- tetragonal K3NbO8 (I-42m, no. 121): r²SCAN powder d 0.51 pm/V, largest d with pump and harmonic polarised alike 0.70 pm/V, Miller ratio 0.111 pm/V
- orthorhombic Ca2LaN4V (Pmn21, no. 31): r²SCAN powder d 8.11 pm/V, largest d with pump and harmonic polarised alike 14.0 pm/V, Miller ratio 0.073 pm/V
- zinc-blende InP (F-43m): r²SCAN powder d 62.2 pm/V, largest d with pump and harmonic polarised alike 84.9 pm/V, refractive index 3.102, Miller ratio 0.097 pm/V [expt.: refractive index = 3.41 (at 700 nm)]
- monoclinic CsNdO12P4 (P21, no. 4): r²SCAN powder d 0.20 pm/V, largest d with pump and harmonic polarised alike 0.46 pm/V, Miller ratio 0.067 pm/V